[ωB97M-V/C-PCM//B3LYP-D4] H₂F₃⁻-induced splitting of Si(OSiH₃)F₂-OSiH₃ (SiO₂ model cluster) at its Si–O bond under aqueous conditions, explicit solvation by 3 further H2O, 1 mol dm⁻³ etchant, by an associative mechanism (remark: this method missed its lab check; the change with temperature is unreliable): log10(k_Eyring/s⁻¹) per bond at 80 °C with 1 mol/L etchant = 4.6